Simulation summary

With r²SCAN, we obtain for InGa2BSb4 (space group P3m1) a formation energy from the elements of 0.09 eV atom⁻¹.

Calculations on ordered Sn0.5Ge0.25Si0.25 (space group R3m) with revPBE yield a formation energy from the elements of 0.10 eV atom⁻¹.

With GGA-PBEsol, we obtain for ordered Ta0.5Nb0.5BiO5 (space group Pm) a formation energy from the elements of -1.68 eV atom⁻¹.

Calculations on TiTa2NbN4 (space group P2/m) with MACE-MPA-0 (machine-learned potential) yield a formation energy from the elements of -1.17 eV atom⁻¹.

With PBEsol+D3, we obtain for HgClI (space group P-4m2) (remark: doubtful: it includes the strain energy of another functional's geometry) a formation energy from the elements of -0.62 eV atom⁻¹.

Calculations on MgZnTe2 (space group P-4m2) with GGA-PBEsol yield a formation energy from the elements of -0.59 eV atom⁻¹.

Calculations on Ga6Sb5Bi (space group P-4m2) with PET-OMAD-S (machine-learned potential) yield a formation energy from the elements of -0.09 eV atom⁻¹.

Calculations on Zr2PbSi (space group Pmn2_1) with GGA-PBE yield a formation energy from the elements of -0.39 eV atom⁻¹.

Calculations on Ga3Al2InN6 (space group P31m) with DFT-LDA (remark: doubtful: it includes the strain energy of another functional's geometry) yield a formation energy from the elements of -0.95 eV atom⁻¹.

With DFT-LDA, we obtain for TiHf2NbO8 (space group Pmmm) (remark: doubtful: it includes the strain energy of another functional's geometry) a formation energy from the elements of -3.45 eV atom⁻¹.

With GGA-PBEsol, we obtain for HfMoSe2Te2 (space group P2/m) (remark: doubtful: it relaxed to a cell whose proportions differ from the given one's by over 8%) a formation energy from the elements of -0.60 eV atom⁻¹.

With PET-OMat-S (machine-learned potential), we obtain for Ru3PtPdNi (space group Pmm2) a formation energy from the elements of 0.17 eV atom⁻¹.

Calculations on NiZnSn8 (space group C222) with GGA-PBEsol (remark: doubtful: it includes the strain energy of another functional's geometry) yield a formation energy from the elements of -0.06 eV atom⁻¹.

Calculations on YNbC2 (space group R-3m) with GGA-PBEsol yield a formation energy from the elements of -0.51 eV atom⁻¹.

With GGA-PBE, we obtain for NbRh3 (space group Pm-3m) a formation energy from the elements of -0.54 eV atom⁻¹.

With GGA-PBE, we obtain for ordered RuGe0.25Si0.75 (space group R3) a formation energy from the elements of -0.53 eV atom⁻¹.

Calculations on Al2NP (space group P3m1) with PBE+D3 (remark: doubtful: it includes the strain energy of another functional's geometry) yield a formation energy from the elements of -0.77 eV atom⁻¹.

With DFT-LDA, we obtain for PbH4 (space group Cmcm) a formation energy from the elements of 0.04 eV atom⁻¹.

With GGA-PBE, we obtain for ErNi4Ge12 (space group Im-3) a formation energy from the elements of -0.18 eV atom⁻¹.

Calculations on Sn3S2Se4 (space group Cm) with PBE+D3(BJ) yield a formation energy from the elements of -0.41 eV atom⁻¹.

In the lab, V2O5 (Pmmn) shows a formation enthalpy of -373 kcal/mol (298 K). With r²SCAN, we obtain for vanadium pentoxide (space group I4/mmm) a formation energy from the elements of -2.28 eV atom⁻¹.

Calculations on LuTiGe (space group P4/nmm) with revPBE (remark: doubtful: it includes the strain energy of another functional's geometry) yield a formation energy from the elements of -0.64 eV atom⁻¹.

Calculations on Ni3Cu3Sn2 (space group R-3m) with GGA-PBE yield a formation energy from the elements of -0.04 eV atom⁻¹.

With GGA-PBE, we obtain for ordered Ta0.5Nb0.5P (space group P-6) (remark: doubtful: it includes the strain energy of another functional's geometry) a formation energy from the elements of -0.44 eV atom⁻¹.

Calculations on SnHfSi2O8 (space group Pmmm) with RPBE yield a formation energy from the elements of -2.05 eV atom⁻¹.

With GGA-PBEsol, we obtain for ZrTa2Si3 (space group P-3m1) a formation energy from the elements of -0.31 eV atom⁻¹.

Calculations on SnCdO2 (space group P4mm) with PBE+D3 (remark: doubtful: it includes the strain energy of another functional's geometry) yield a formation energy from the elements of -1.02 eV atom⁻¹.

Calculations on ordered Sc0.5Al0.25Ga0.25N (space group P3m1) with MACE-MPA-0 (machine-learned potential) yield a formation energy from the elements of -1.28 eV atom⁻¹.

Calculations on ordered TaGe0.5Si1.5 (space group Amm2) with MACE-MPA-0 (machine-learned potential) yield a formation energy from the elements of -0.34 eV atom⁻¹.

With r²SCAN, we obtain for FeCo2Pt (space group Pmmm) (remark: doubtful: it includes the strain energy of another functional's geometry) a formation energy from the elements of -0.07 eV atom⁻¹.

With GGA-PBEsol, we obtain for Zr4CoAg (space group I422) a formation energy from the elements of -0.08 eV atom⁻¹.

With vdW-DF-cx, we obtain for CaBSiN (space group P4/nmm) (remark: doubtful: it includes the strain energy of another functional's geometry) a formation energy from the elements of -0.68 eV atom⁻¹.